DFT results

## InS, sheet, two layers, parallel, S over In
revPBE+D3(BJ) results
bilayer binding energy: 0.449 J/m^2

## MoTe2, 2D slab, two monolayers stacked with a 180° twist, tellurium above tellurium
LDA results
bilayer binding energy: 0.086 J/m^2

## BiSbSTe2, 2D slab, two monolayers stacked with a 180° twist, tellurium above tellurium
PBE+D3(BJ) results
bilayer binding energy: 0.241 J/m^2

## GaS, 2D slab, bilayer, 0° twist, S atop S
PBE+D3(BJ) results
bilayer binding energy: 0.195 J/m^2